DFT results

Crystal  Space group  System  Functional  Remark  Electron affinity χ [eV]
In2Ga3P2Sb3(0 1 0) slab  Cm  8.5 Å film  DFT (PBEsol)  -  4.0
BaZn2Bi2 intermetallic  P-3m1  (10-11) surface plane, 3.6 Å film  r2SCAN meta-GGA  -  3.6
CuBiSF2(1 1 0) slab  Cmcm  14.7 Å film  DFT (PBEsol)  -  3.7
CaHOF  Pmn21  (010) surface, 11.1 Å film  r2SCAN+rVV10  -  1.4
Cs2AgCl7  I4/mmm  (010) surface, 15.1 Å film  mBEEF  -  6.2
dibarium germanate(0 0 1) slab  I4/mmm  19.4 Å film  MS-PBEl  -  0.7
BaBePH(11-20) slab  P3m1  13.9 Å film  r2SCAN meta-GGA  -  2.1
Bi2Sb2S3Se3  -  two-dimensional (2D) nanosheet  DFT (PBEsol)  doubtful: it relaxed to a cell whose proportions differ from the given one's by over 8%  4.6
ordered Cd0.8Zn0.2S(11-20) slab  R3m  4.0 Å film  HISS  -  3.4
Ra2CaSeO6(1 1 0) slab  Fm-3m  11.7 Å film  HSE06 hybrid DFT  -  2.7
silver manganese fluoride Ag3MnF7  Cm  (0 1 0) surface plane, 7.1 Å film  HSE06 hybrid DFT  doubtful: this k-mesh is coarse for a metal  4.9
trilithium niobate(1 0 0) slab  I4/mmm  10.2 Å film  HISS+SOC  -  4.1
ordered GeS0.5Te0.5(1 1 0) slab  P2_1/m  13.1 Å film  HSEsol+SOC  -  4.0
LiZrRhSn intermetallic  F-43m  (1 1 0) surface plane, 4.5 Å film  N12  -  2.7
silver mercury aluminum selenide AgHg2AlSe4  I-42m  (1 0 0) surface plane, 6.0 Å film  HSE06 hybrid DFT  -  3.8
lead cadmium sulfide Pb2CdS3  Cmcm  (0 0 1) surface plane, 5.8 Å film  DFT (PBEsol)  -  3.3